DFT results

Bi₂RaO₆ (P3̄1m) by DFT (r2SCAN) => m_e* 0.44 mₑ
Zn₂NaRb₃H₈ (P3̄m1) by DFT (r2SCAN) => m_e* 0.52 mₑ
Ag₄B₉Se₉ (P1̄) by DFT (r2SCAN) => m_e* 0.48 mₑ
C12H13CdNO6S2 (P21) by r2SCAN+rVV10 => m_e* 7.10 mₑ
Ag2HgAuCl6 (P1) by r2SCAN+rVV10 => m_e* 13.00 mₑ
IrSrTeO₆ (P3̄1c) by DFT (r2SCAN) => m_e* 13.00 mₑ
C₁₂H₈Br₂S (Pc) by r2SCAN+rVV10 => m_e* 6.30 mₑ
C₆H₈Cu₂I₂N₂ (P1̄) by r2SCAN+rVV10 => m_e* 16.00 mₑ